Formula, System, Theory, Remark, Isotropic hyperfine constant A_iso of ¹¹⁵In [MHz], Principal hyperfine parameter Aii of ¹¹⁵In (smallest in magnitude) [MHz], ¹¹⁵In A-tensor principal value (middle by absolute value) [MHz], Largest-magnitude eigenvalue of the In-115 hyperfine matrix [MHz]
amorphous In-Ga-Zn oxide (In:Ga:Zn = 5:1:6), "In atom (neighbours O at 2.04, 2.05 and 2.31 Å; H at 2.13 Å; nearest metal Zn at 2.97 Å; 2.1 Å from the defect) with the most spin in its sphere at an O vacancy holding one H (charge 0; as H on metal; the missing O was bonded to 1 In, 1 Ga and 1 Zn; nearest metals Ga at 2.0 Å, In at 2.1 Å, Zn at 2.5 Å, Zn at 3.3 Å and Zn at 3.7 Å)", r²SCAN, not checked against measurements; a learned potential made the glass; it may ionize in a larger cell; this method's Ga and In couplings were 30 to 70% too small in two measured radicals; the isotropic part lacks core polarization; this form is never the stable one in HSE06, 5104, 5004, 5011, 5297